Al4 N1 P2 Sb1 [No. 115] was studied in r²SCAN (remark: without LO-TO splitting), where its highest zone-center phonon equals 500 cm⁻¹.
Within HSE, 2H-BaNiO₃ (-3% [0001] uniaxial strain) (remark: without LO-TO splitting) is found to have a highest zone-center phonon of 691 cm⁻¹.
Within GGA-PBEsol, Ag1 Mo1 Rh1 [No. 44] (remark: without LO-TO splitting) is found to have a highest zone-center phonon of 231 cm⁻¹.
Ba3 Ge1 O1 [No. 221] was studied in MACE-MPA-0 (machine-learned potential) (remark: without LO-TO splitting), where its highest zone-center phonon equals 160 cm⁻¹.
Within MACE-MPA-0 (machine-learned potential), Y2Au2Ga [Cmmm] (remark: without LO-TO splitting) is found to have a highest zone-center phonon of 161 cm⁻¹.
Rb2Ba2BiSb [P-4m2] (on the lattice of K2Ba2BiSb) was studied in HSE (remark: without LO-TO splitting), where its highest zone-center phonon equals 116 cm⁻¹.
Within LDA, MgCdZn2S4 [P-42m] (-1% biaxial strain in the (001) plane) (remark: without LO-TO splitting) is found to have a highest zone-center phonon of 380 cm⁻¹.
layered hexagonal MgMoN₂ (+1.6% isotropic strain within the (11-20) plane) was studied in PET-OMat-S (machine-learned potential) (remark: without LO-TO splitting), where its highest zone-center phonon equals 724 cm⁻¹.
Within r²SCAN, Mo1 Si2 Ti3 [No. 42] (-1% [010] uniaxial strain) (remark: without LO-TO splitting) is found to have a highest zone-center phonon of 459 cm⁻¹.
Within GGA-PBEsol, Ba1 Be1 Ca1 Sb2 [No. 36] (remark: without LO-TO splitting) is found to have a highest zone-center phonon of 366 cm⁻¹.
Within r²SCAN, MgSe [P21/m] (at 1.5 GPa) (remark: without LO-TO splitting) is found to have a highest zone-center phonon of 369 cm⁻¹.
Within LDA, ordered Sr₀.₅Ca₀.₅Br [No. 166] (remark: without LO-TO splitting) is found to have a highest zone-center phonon of 192 cm⁻¹.